According to SevenNet-0 (machine-learned potential), Zr3TaV8 (R3m) has a softest optical mode frequency at q = 0 (negative if unstable) of 59.17 cm^-1.

According to PBEsol, ε-FeSi (P213) has a softest optical mode frequency at q = 0 (negative if unstable) of 212.6 cm^-1.

According to PBEsol, La₂Co₃RuGe₄ (P4̄m2, No. 115) has a softest optical mode frequency at q = 0 (negative if unstable) of 87.72 cm^-1.

According to PBEsol, Ga4Al3P4As3 (Imm2) has a softest optical mode frequency at q = 0 (negative if unstable) of 53.25 cm^-1.

At the PET-OMat-S (machine-learned potential) level, ordered ScCuGe₀.₅Si₀.₅Sb (P4̄m2, No. 115) shows a softest optical mode frequency at q = 0 (negative if unstable) of 73.22 cm^-1.

At the PET-OMat-S (machine-learned potential) level, Ba₄MgIn₃ (R3̄m, No. 166) shows a softest optical mode frequency at q = 0 (negative if unstable) of 42.10 cm^-1.

According to PBEsol, Pt₂Pd₃Cu (P4/mmm, No. 123) has a softest optical mode frequency at q = 0 (negative if unstable) of 64.28 cm^-1.

At the PBEsol level, NbCo₃Ni₂ (P4/mmm, No. 123) shows a softest optical mode frequency at q = 0 (negative if unstable) of 103.8 cm^-1.

According to SevenNet-l3i5 (machine-learned potential), ZnAl₂S₂TeSe (P1, No. 1) has a softest optical mode frequency at q = 0 (negative if unstable) of 76.59 cm^-1.

According to PBEsol, B4P3As (P3m1) (+3.6% shear strain between [11-20] and [1-100]) has a softest optical mode frequency at q = 0 (negative if unstable) of 130.1 cm^-1, an orientationally averaged electronic relative permittivity εr,∞ of 9.426 and a n∞ (orientational average) of 3.070.

According to PET-MAD-S 1.6 (machine-learned potential), Ga₅N₃PAs (R3m, No. 160) has a softest optical mode frequency at q = 0 (negative if unstable) of 52.21 cm^-1.

At the PBEsol level, BaRhIrSn2 (I-4m2) shows a softest optical mode frequency at q = 0 (negative if unstable) of 80.51 cm^-1.

At the SevenNet-l3i5 (machine-learned potential) level, ordered CsLaS₀.₅Se₁.₅ (P3m1, No. 156) shows a softest optical mode frequency at q = 0 (negative if unstable) of 26.43 cm^-1.

According to PET-OMat-S (machine-learned potential), Cd₄In₂AsPN₈ (Pm, No. 6) has a softest optical mode frequency at q = 0 (negative if unstable) of 69.32 cm^-1.

At the PBEsol level, Cu₂ZnSiSe₂Te₂ (C2, No. 5) shows a softest optical mode frequency at q = 0 (negative if unstable) of 55.74 cm^-1.

According to r2SCAN, BaAg₂HfSe₄ (I222, No. 23) has a softest optical mode frequency at q = 0 (negative if unstable) of 28.44 cm^-1.